Computed values

[r2SCAN] CaAu2Ge (Cmcm): imaginary part of the dielectric constant due to interband transitions at 3 eV = 16, imaginary part of the dielectric constant due to interband transitions at 5 eV = 5.5